Computed values

compound; symmetry; theory; result
La2RhAg2; C2/m; DFT-r2SCAN; "⟨V_Bader⟩(La) 23.9 Å3; ⟨V_Bader⟩(Rh) 23.5 Å3; ⟨V_Bader⟩(Ag) 26.4 Å3"
Sc2 Si5 W4; Ibam; DFT-r2SCAN; "400–700 nm absorption cross section per volume of a sphere in water in the small-particle limit 10 μm²/μm³; 700–1350 nm absorption cross section per volume of a sphere in water in the small-particle limit 4.4 μm²/μm³"
Y3Sc; Pmm2; DFT-r2SCAN; "wavelength of the dip in reflectivity 720 nm; reflectance at the dip minimum 51 %"
Ag5 Au1 Mg6; Cmmm; DFT-r2SCAN; "imaginary part of the interband dielectric function at 3 eV 3.5; imaginary part of the interband dielectric function at 5 eV 2.7"
Fe2 Mn2 Ru1; C2/m; DFT-r2SCAN; "Drude plasma frequency 2.29 eV; rms Fermi velocity ⟨v_F²⟩^(1/2) 2.01 ×10⁵ m/s; interconnect figure of merit ρλ 22.8 ×10⁻¹⁶ Ω m²; minimum plasma frequency 1.87 eV; maximum plasma frequency 2.54 eV; resistivity–mean free path product along the best axis 17.9 ×10⁻¹⁶ Ω m²"
Al7 La3 Ni2; R-3m; DFT-r2SCAN; "lightness (L*) 82; color coordinate a* -2; b* 1; colour coordinate C* (CIELAB) 2"
Ag1 F5 Se1; Pnma; r2SCAN+rVV10; "hole density-of-states effective mass 17 m_0; effective valence band density of states (300 K) 1.7e+21 per cm³; energy spacing of the two uppermost valence bands 0.00 eV"
Ni1 Pd2 Zn3; P4/mmm; DFT-r2SCAN; "⟨V_Bader⟩(Ni) 12.5 Å3; ⟨V_Bader⟩(Pd) 16.4 Å3; ⟨V_Bader⟩(Zn) 11.2 Å3"